With MACE-MPA-0 (machine-learned potential), we obtain for orthorhombic ordered CsPbCl1.5I0.5Br (Pmm2, no. 25) (remark: doubtful: the cell and its end members may not have kept one structure) an E_mix (ref. Cs2Pb2Cl3Br3 and Cs2Pb2Cl3I3, both Pmmm) of 6.085 meV per atom.